Simulation summary

## clean 2×1 surface of pseudomorphic Ge₀.₈₇₅Sn₀.₁₂₅(001) with the Ge in-plane lattice parameter (in-plane strain −1.9%), reaction AsH3(g) → AsH2* + H* (dissociative adsorption) at the two atoms of one dimer (bare Ge and bare Ge), 2.56 nm² surface cell
transition-state theory on r²SCAN+rVV10 results
remark: this method missed its lab check on barriers; one random arrangement of the alloy
log10 of the gas-surface reaction rate in s⁻¹ per free site at a reactant gas pressure of 1 Torr and 300 °C: 2.7
log10 of the gas-surface reaction rate in s⁻¹ per free site at a reactant gas pressure of 1 Torr and 400 °C: 2.7
log10 of the gas-surface reaction rate in s⁻¹ per free site at a reactant gas pressure of 1 Torr and 500 °C: 2.7
common logarithm of the rate constant in s⁻¹ for the adsorbed reactant to cross the barrier at 300 °C: 6.7
common logarithm of the rate constant in s⁻¹ for the adsorbed reactant to cross the barrier at 400 °C: 7.5
common logarithm of the rate constant in s⁻¹ for the adsorbed reactant to cross the barrier at 500 °C: 8.2

## bare Ir(111), Cl atom (bonded to Al) of intact adsorbed AlMeCl2, coverage 0.98 per nm²
PBEsol ΔSCF on r²SCAN+rVV10 geometries results
remark: its lab check passed, but had no case like this
chlorine 2p3/2 electron binding energy below the Fermi level after calibration against a single experimental peak: 198.30 eV

## low-k organosilicate glass (SiCOH) with a 1:3 CH3:Si ratio (Si₃₀C₁₀O₅₅H₃₀ supercell), one Xe atom, at the bottleneck in one periodic cell, closest contact 2.77 Å between Xe of the gas and H of the glass, opening centred 0.87 Å from the nearest atom of the undisturbed structure
r²SCAN on r²SCAN+rVV10 geometries results
remark: not checked against measurements; the glass is a bond-switching model
gas permeation barrier, taken as the maximum insertion energy along the easiest path through the glass with respect to the free gas: 1.22 eV
migration barrier from the lowest-energy site to the highest saddle point on the most favorable path through the glass: 1.33 eV

## clean Si(001)-2×1 with a single Ga atom at the nearest non-bonded equivalent surface site, reaction AsH3(g) → AsH2* + H* (dissociative adsorption) at the two atoms of one dimer (bare Si and bare Si), 2.36 nm² surface cell
rev-vdW-DF2//r²SCAN+rVV10 results
remark: not checked against measurements
adsorption energy of the reactant before it reacts (negative values mean binding): -0.74 eV
overall reaction energy, from the separated reactants to the product: -2.27 eV

## t-Hf₀.₅Zr₀.₅O₂:Sm (P42/nmc) with 12.5% Sm on the cation sublattice and 3.12% charge-compensating V_O on the O sublattice, unstressed, disorder represented by a single Hf₁₄Zr₁₄Sm₄O₆₂ quasirandom cell
r2SCAN results
remark: the same calculation in r2SCAN+rVV10 missed its lab check; the polar phase is strongly distorted; the tetragonal cell is distorted, and is tetragonal only on average; nearer to cubic than to tetragonal
energy relative to the polar o-phase (Pca2_1): -22.4 meV per formula unit

## the reaction RhO(MeCp)* → Rh(MeCp)* + O* on Rh(211)
harmonic transition-state theory on rev-vdW-DF2 results
remark: this method missed its lab check on barriers
log10 of the forward rate coefficient in s⁻¹ at 200 °C: 11.5
log10 of the forward rate coefficient in s⁻¹ at 300 °C: 11.7
log10 of the forward rate coefficient in s⁻¹ at 400 °C: 11.9
log10(k_rev/s⁻¹) at 300 °C, per site at unit coverages: 7.8

## gaseous MoCl2Br2⁻, quartet, anion of: dibromodichloromolybdenum
PBE0-D3(BJ)//ωB97X-D3(BJ) results
remark: the doublet is spin-contaminated, so the true gap may differ much
ΔE_el(quartet → doublet): 0.50 eV

## the gas-phase reaction Ni(MeCp)2 → Ni(MeCp) + MeCp
CCSD(T)//PBE0-D3(BJ) results
remark: not checked against measurements
bond dissociation enthalpy, ΔH_298: 374.5 kJ mol⁻¹

## Mo₅Si₃ (pentamolybdenum trisilicide) in I4/mcm, No. 140, off-center N on the Mo site, Mo on Wyckoff site 16k
r2SCAN results
remark: not checked against measurements
ΔE_f relative to the most stable N site (Mo-rich limit set by E_f = 0 for a native defect): 2.08 eV
ΔE_f relative to the most stable N site (Si-rich limit set by E_f = 0 for a native defect): 0.92 eV
relative formation energy of N (most stable site = 0) at chemical potentials midway between the two limits: 1.24 eV

## aqueous cleavage of the Si-H bond of SiH(SiH3)2-H (a cluster model of silicon) by HF with acetic acid, extra explicit H2O: 3, etchant: 1 mol/L, preassociated, mechanism: associative
LC-ωPBE-D3(BJ)/SMD//B3LYP-D4 results
remark: this method missed its lab check
free energy of the pre-reaction complex with respect to the isolated reactants at 25 °C: 29.4 kJ mol⁻¹
free energy of the adduct intermediate relative to the isolated reactants at 25 °C: 84.9 kJ mol⁻¹
Gibbs free energy change from the separated reactants to the product complex at 25 °C: -28.4 kJ mol⁻¹

## α-Al₂O₃ (0001) (hydroxylated, bridging OH: 15.3 nm⁻²), C atom (bonded to 3 H and C; one of 4 alike) of intact adsorbed Zr(NEtMe)4, surface coverage 0.73 nm⁻²
PBEsol ΔSCF on r²SCAN+rVV10 geometries results
remark: its lab check passed, but had no case like this
BE(C 1s) relative to E_vac of the surface prior to adsorption (single-line experimental calibration): 289.01 eV

## Si (silicon) in Fd3̄m, No. 227, Co substituting for Si at the interstitial-type Frank partial, Burgers vector 1/3⟨111⟩, line along ⟨110⟩, fault plane (111), core structure: 5/7 ring, with every atom fourfold, one defect per 15.4 Å of line
HSE06 on r²SCAN geometries results
remark: the same calculation in r2SCAN missed its lab check
binding energy to the dislocation (positive = attractive) for a mid-gap Fermi level, charge state 0 at the core and -1 in the bulk: 1.55 eV
binding energy to the dislocation in charge state +1 (positive = attractive): 1.68 eV
binding energy to the dislocation in charge state 0 (positive = attractive): 1.59 eV
binding energy to the dislocation in charge state -1 (positive = attractive): 1.22 eV

## bare CoSi2(111), ending in a Si-Co-Si trilayer, surface Co atom (bonded to H and 7 Si; 0.5 Å below the adsorbate-free surface's top heavy atom; one of 2 alike) beside reacted trisilylamine (split into H7NSi3 (on Co and Si), H (on Co) and H (on Co and Si)), coverage 0.91 per nm²
RPBE ΔSCF on r²SCAN+rVV10 geometries results
remark: its lab check passed, but had no case like this; its calibration, in a metal, may not carry over; other products may be lower
cobalt 2p3/2 electron binding energy below the Fermi level after calibration against a single experimental peak: 778.58 eV

## amorphous SiO₂ (4.1 OH/nm²), etch step (*O)2SiF2 + HF(g) → (*O)SiF3 + *OH (HF breaking the Si-O back bond; once the site has reacted with 1 HF), starting geometry around one Si atom: Si-F bonds of 1.57 and 1.57 Å, Si-O bonds of 1.61 and 1.61 Å, in a cell of 1.45 nm²
ωB97M-V//r²SCAN+rVV10 results
remark: not checked against measurements; one patch of a glass that a learned potential made; one site of one small amorphous model; the surface is metastable, as it has a lower form
ΔE_ads before reaction (negative if bound): -0.66 eV
reaction energy ΔE_r from the isolated reactants to the product: -0.53 eV
energy change of reaction from isolated reactants to product, best site found: -0.58 eV

## amorphous oxide with a metal composition of In:Ga:Zn = 2:2:1, O atom (bonded to 1 In and 2 Ga; 2.86 Å from the defect) at interstitial H (charge -1; as H on metal; nearest metals Zn at 1.6 Å, In at 2.3 Å, In at 2.6 Å, Ga at 3.4 Å and In at 3.6 Å)
r2SCAN results
remark: not checked against measurements; a learned potential made the glass; usually not the lowest form at this charge; without the cell's charged background, about 0.2 eV higher per unit of positive charge; with the core hole its sign may differ
initial-state O 1s core-level binding energy shift relative to the O average in the defect-free film: 0.07 eV
O 1s binding energy shift without final-state effects, relative to the same atom in the absence of the defect: -0.08 eV

## a vacancy of O at the 180° domain wall on (100) in tetragonal PbTiO3, with a and b clamped to SrTiO3, charge +2, defect at (0.5, 0.5, 0) of the non-polar parent's cell, one defect per 65 Å² of wall, wall moving held flat
r²SCAN on r²SCAN+rVV10 geometries results
remark: not checked against measurements
domain-wall motion barrier without the defect, for the same wall area: 0.331 eV

## loss of one H atom from adsorbed CFCOH to the Cu(111) surface, leaving CFCO* and H*
rev-vdW-DF2 results
remark: not checked against measurements
surface reaction energy ΔE, each adsorbate in its own cell: 0.42 eV

## amorphous In-Ga-Zn oxide (In:Ga:Zn = 3:1:1), O atom (bonded to 2 In and 2 Ga; 3.24 Å from the defect) at interstitial H (charge -1; as a hydroxyl; nearest metals Zn at 2.3 Å, Zn at 2.5 Å, In at 2.5 Å, In at 2.8 Å and Ga at 3.0 Å)
HSE06 on r²SCAN geometries results
remark: such values missed their lab check; a learned potential made the glass; metals trap two of the electrons, and in HSE06 such forms are almost never as stable as charge +1; includes a lasting rearrangement of the glass
oxygen-17 quadrupolar coupling C_Q: -1.64 MHz

## the reaction cyclo[CCCHCH(O)CHCH]* → CCHCH(O)CHCHC* on Ru(10-15)
harmonic transition-state theory on r²SCAN+rVV10//rev-vdW-DF2 results
remark: the same calculation in rev-vdW-DF2 missed its lab check on barriers
log10 of the forward rate coefficient in s⁻¹ at 200 °C: 5.2
log10 of the forward rate coefficient in s⁻¹ at 300 °C: 6.6
log10 of the forward rate coefficient in s⁻¹ at 400 °C: 7.6
log10 k_r (s⁻¹) for the reverse reaction at 300 °C: 4.9

## amorphous InGaZnO4 of low density (4.75 g/cm³), O atom (bonded to 2 In, 1 Ga and 1 Zn; 2.87 Å from the defect) at an O vacancy (charge +2; the missing O was bonded to 1 In, 1 Ga and 1 Zn; nearest metals Ga at 2.1 Å, In at 2.5 Å, Zn at 2.5 Å, In at 3.3 Å and Ga at 3.4 Å)
r2SCAN results
remark: such values missed their lab check; a learned potential made the glass
oxygen-17 quadrupolar coupling C_Q: 3.59 MHz
EFG tensor asymmetry: 0.54

## pseudomorphic Al₀.₂₅Ga₀.₇₅As layer on a GaAs(001) substrate, As atom (bonded to 4 Ga at 2.45 to 2.46 Å; 9.2 Å into the GaAs from the interface) in a stack
HSE06 results
remark: one small model of the interface; the alloy is an ordered stand-in
ground-state IAO charge of As: -0.08 e

## two-atom system of uncharged As and Hg in free space, lowest-energy electronic solution found, head-on encounter, energy as E_CM
scalar-relativistic r²SCAN results
remark: not checked against measurements
closest-approach distance at 1000 eV: 0.690 angstrom
closest-approach distance at 3000 eV: 0.508 angstrom

## product complex in the MoO₂Cl + SiH₃Cl abstraction channel of the gas-phase MoO₂Cl₂ + SiH₃ reaction, 2S+1 = 2
PW6B95-D3(BJ)//ωB97X-D3(BJ) results
remark: not checked against measurements
ΔH(298 K) relative to separated reactants: -99.5 kJ mol⁻¹

## clean monoclinic HfO₂(1̄11) surface, Cl atom (bonded to 2 Hf of the surface) of reacted Cl2 (split into Cl (on O) and Cl (on Hf)), surface coverage 0.76 nm⁻²
r²SCAN ΔSCF on r²SCAN+rVV10 geometries results
remark: its lab check passed, but had no case like this; other products may be lower
BE(Cl 2p3/2) relative to E_vac of the surface prior to adsorption (single-line experimental calibration): 203.45 eV

## wurtzite GaN in P63mc, P on Ga's site
HSE06 results
d_NN(P–N) at q = +2: 1.70 angstrom
distance of the P atom from the lattice site, charge +2: 0.01 angstrom

## the gas-phase dissociative electron attachment e⁻ + CF3Br → CF3 + Br⁻
r²SCAN-D4//ωB97X-D3(BJ) results
remark: not checked against measurements
thermodynamic threshold energy at 0 K: -0.42 eV

## a-Ga-Zn-O (cation ratio Ga:Zn = 5:1), Ga atom (neighbours O at 1.84, 1.86 and 1.97 Å; nearest metal Zn at 3.02 Å; 1.81 Å from the defect) with the most spin in its sphere at an O vacancy (charge +1; the missing O was bonded to 2 Ga and 1 Zn; nearest metals Ga at 1.8 Å, Zn at 2.0 Å, Ga at 2.7 Å, Ga at 3.2 Å and Ga at 3.7 Å)
HSE06 on r²SCAN geometries results
remark: not checked against measurements; a learned potential made the glass; this method's Ga and In couplings were 30 to 70% too small in two measured radicals; the isotropic part lacks core polarization; this form is never the stable one in HSE06
isotropic hyperfine coupling a_iso of gallium-69: 2649 MHz
⁶⁹Ga principal hyperfine coupling (smallest in magnitude): 2578 MHz
intermediate-magnitude principal value of the ⁶⁹Ga hyperfine tensor: 2581 MHz
principal ⁶⁹Ga hyperfine coupling constant of largest magnitude: 2789 MHz

## SiC (silicon carbide) in P6₃mc, No. 186, interstitial lithium at a (0001) triple Shockley-type stacking fault, (5,3) in Zhdanov notation,, 4H structure, stacking in Zhdanov notation toward the Si-polar face, net charge +1, ΔE = E(site) − E(most stable bulk site on the polar fault's lower-energy side)
PBEsol on rescaled r²SCAN geometries (VASP) results
remark: not checked against measurements; uncertain by about 0.01 eV from the potential step across the fault
relative defect energy ΔE at a site neighbouring 4 C, 2.2 Å from the fault mid-plane on the anion-face side: 0.128 eV
relative defect energy ΔE at a site neighbouring 4 C, 4.7 Å from the fault mid-plane on the anion-face side: 0.064 eV

## shorted metal-ferroelectric-metal structure of Pca2_1 Hf₀.₅Zr₀.₅O₂(001) with Mo(110) as top and bottom electrodes, 8 cation layers thick, ordered alloy, bcc Mo strained to match the film, abrupt single-domain model, polarization referenced to cubic fluorite, top interface with all outermost cations replaced by Al and 1/2 O removed per outermost cation, polarization pointing toward that interface
r²SCAN+rVV10 results
remark: not checked against measurements
film-center-to-bulk ratio of out-of-plane polarization: 90 %

## W (110), bare, reaction [S]* + Hf(OiPr)4 → OiPr* + [S]Hf(OiPr)3* (Hf(OiPr)4 = tetraisopropoxohafnium) at a full inhibitor layer of butanethiol (bound by BuSH → C4H9* + S* + ½ H2; 2.7 per nm²), 1.48 nm² supercell
optB88-vdW//r²SCAN+rVV10 results
remark: not checked against measurements; an unconfirmed saddle
ΔE‡ relative to the separated reactants: -0.40 eV

## substrate-free brookite-type TiO₂ film ((100) orientation, 6 cation layers), indexing cell: 9.2 × 5.4 × 5.1 Å, in-plane lattice: relaxed, reference area: as cut, surfaces: bare
LDA on r²SCAN+rVV10 geometries results
remark: not checked against measurements
specific surface energy (mean of both faces): 1.20 J/m²
abs. face-to-face vacuum-level offset: 0.00 eV

## substrate-free Hf₀.₅Zr₀.₅O₂ film 8 cation layers thick, cut parallel to the (100) plane of the tetragonal P42/nmc crystal, cations ordered in alternating Hf and Zr planes, 5 H₂O added to each face of the 37 Å² surface cell, Miller indices for a 3.6 × 3.6 × 5.2 Å cell
r²SCAN on r²SCAN+rVV10 geometries results
remark: the same calculation in r2SCAN+rVV10 missed its lab check; rough, as the bare film leaves this phase
energy of adsorption on the initially bare film, per H₂O (negative when energetically favoured): -0.972 eV